DFT results

r²SCAN predicts that K in an interstitial position (Kᵢ) in monoclinic ScAl₇N₈ in Cm (ordered alloy) (remark: this charge state isn't settled) has a distance from the K atom to its nearest neighbour, N (charge +1) of 2.19 Å, a distance from the K atom to its nearest neighbour, N (charge 0) of 2.22 Å and a distance from the K atom to its nearest neighbour, N (charge -1) of 2.33 Å.

HSE06 gives a substitutional K impurity at the Si site (K_Si) in orthorhombic Si₂CN₄ in Aea2 a distance from the K atom to its nearest neighbour, N (charge -2) of 2.53 Å, a displacement of the K atom from the lattice site (charge -2) of 1.61 Å, a distance from the K atom to its nearest neighbour, N (charge -3) of 2.50 Å and a displacement of the K atom from the lattice site (charge -3) of 1.34 Å.

DD-RSH-CAM gives a substitutional K impurity at the Al site (K_Al) in monoclinic YAl₃N₄ in Cm (ordered-alloy cell, site 2a, N coordination number 4, mean interatomic distance to these N atoms 1.95 Å) (remark: this charge state isn't settled) a distance from the K atom to its nearest neighbour, N (charge +4) of 2.53 Å, a displacement of the K atom from the lattice site (charge +4) of 1.79 Å, a distance from the K atom to its nearest neighbour, N (charge +3) of 2.46 Å, a displacement of the K atom from the lattice site (charge +3) of 1.76 Å, a distance from the K atom to its nearest neighbour, N (charge -1) of 2.41 Å and a displacement of the K atom from the lattice site (charge -1) of 0.17 Å.